With hybrid DFT (HSE06), we obtain for a (11-20)-oriented rhombohedral Li4 S1 Se1 surface in No. 166 (6.2 Å thick layer) a theoretical bandgap energy of 3.87 eV.
Calculations on Cu on the Hf site in tetragonal HfO₂ (1 of 8 replaced) with DFT (PBEsol) yield a total magnetic moment per cell of 3.001 Bohr magnetons and a highest spin moment of any atom of 0.968 Bohr magnetons.